DFT results

When Ni1 Ru5(100) [Pmn2₁] (slab thickness = 8.1 Å) is calculated with rVV10, the density of states within about 0.2 eV of the Fermi level is 1.554 states/eV per atom.

We ran DFT (r2SCAN) on FeB-type hafnium monosilicide(100) (slab thickness = 6.8 Å) and found that its density of states within about 0.2 eV of the Fermi level is 0.401 states/eV per atom.

We ran DFT (PBE) on the (101) facet of Ta₂Si (ditantalum silicide) [I4/mcm] (slab thickness = 9.7 Å) and found that its density of states within about 0.2 eV of the Fermi level is 0.796 states/eV per atom.

When a (100) film of LaNi2Si2 (about 8 Å thick (on the ordered crystal's own axes), with Y for the outermost La) is calculated with RPBE, the density of states within about 0.2 eV of the Fermi level is 0.673 states/eV per atom.

We ran DFT (r2SCAN) on Ge1 Si1 Ti1(110) [F222] (slab thickness = 4.2 Å) and found that its density of states within about 0.2 eV of the Fermi level is 0.418 states/eV per atom.

We ran revPBE on the (112̄0) facet of MoP (molybdenum phosphide) [P6̄m2] (slab thickness = 4.8 Å) and found that its density of states within about 0.2 eV of the Fermi level is 0.413 states/eV per atom.

When Mg1 Mn1 N2 [I4̄2d] is calculated with DFT (PBEsol) (remark: doubtful), the density of states within about 0.2 eV of the Fermi level is 0.566 states/eV per atom.

When SnCuO2 [P4mm] is calculated with PBE+D3(BJ), the density of states within about 0.2 eV of the Fermi level is 0.436 states/eV per atom and the mean Fermi velocity is 3.379 10⁵ m/s.

When Al1 Ta1 [Cmmm] is calculated with DFT (r2SCAN), the density of states within about 0.2 eV of the Fermi level is 0.350 states/eV per atom and the mean Fermi velocity is 5.990 10⁵ m/s.

We ran DFT (PBE) on C2 Si2 Sn1 Ta1(112̄0) [P3m1] (slab thickness = 7.8 Å) and found that its density of states within about 0.2 eV of the Fermi level is 0.337 states/eV per atom.

We ran DFT (PBE) on N2 Ti1 Zr3(010) [Amm2] (slab thickness = 7.7 Å) and found that its density of states within about 0.2 eV of the Fermi level is 0.911 states/eV per atom.

We ran DFT (PBE) on the (101) surface of L10 CoPt [P4/mmm] (13.1 Å film) and found that its density of states within about 0.2 eV of the Fermi level is 1.193 states/eV per atom, its spin polarisation near the Fermi level is -67.86 % and its largest spin moment on one atom is 1.960 μB.

We ran PBE+rVV10L on the (100) surface of MnP-type PtGe [Pnma] (8.7 Å film) and found that its density of states within about 0.2 eV of the Fermi level is 0.452 states/eV per atom.

When N5 Nb3 Ta2(010) [Amm2] (slab thickness = 7.4 Å) is calculated with DFT (PBE), the density of states within about 0.2 eV of the Fermi level is 0.556 states/eV per atom.

We ran r2SCAN+rVV10 on N3 Nb1 Ti2(001) [I4/mmm] (slab thickness = 12.8 Å) and found that its density of states within about 0.2 eV of the Fermi level is 0.450 states/eV per atom.

We ran DFT (PBE) on Hf1 Si1 Ta1(010) [Ima2] (slab thickness = 12.6 Å) and found that its density of states within about 0.2 eV of the Fermi level is 0.771 states/eV per atom.

When the (010) surface of ZrTiGe2 [Amm2] (7.7 Å film) is calculated with DFT (PBEsol), the density of states within about 0.2 eV of the Fermi level is 0.798 states/eV per atom.

We ran DFT (r2SCAN) on C2 Nb1 Ta1(100) [C2/m] (slab thickness = 4.4 Å) and found that its density of states within about 0.2 eV of the Fermi level is 0.315 states/eV per atom.

We ran DFT (PBE) on bcc tungsten(111) (slab thickness = 10.1 Å) and found that its density of states within about 0.2 eV of the Fermi level is 0.620 states/eV per atom.

When As1 Nb2 P1(010) [Imm2] (slab thickness = 8.5 Å) is calculated with WC+SOC, the density of states within about 0.2 eV of the Fermi level is 0.715 states/eV per atom.

We ran DFT (PBEsol) on Ge1 Si1 Sn2 [P3m1] and found that its density of states within about 0.2 eV of the Fermi level is 0.238 states/eV per atom, its mean Fermi velocity is 4.677 10⁵ m/s, its shear modulus (Hill average) is 21.53 GPa, its Young's modulus (Hill average) is 56.72 GPa, its elastic constant C11 is 74.06 GPa and its elastic constant C12 is 39.72 GPa.

When orthorhombic dimolybdenum carbide(010) (slab thickness = 6.1 Å) is calculated with DFT (PBE), the density of states within about 0.2 eV of the Fermi level is 0.783 states/eV per atom.

We ran DFT (PBE) on Co2 Pd1(112̄0) [P3̄m1] (slab thickness = 5.1 Å) and found that its density of states within about 0.2 eV of the Fermi level is 0.961 states/eV per atom, its spin polarisation near the Fermi level is -73.13 % and its largest spin moment on one atom is 1.913 μB.

When an isolated sheet of Hf2 S1 Se2 Te1 [Pm] (1 monolayer) is calculated with PBE+D3(BJ) (remark: doubtful), the density of states within about 0.2 eV of the Fermi level is 0.100 states/eV per atom.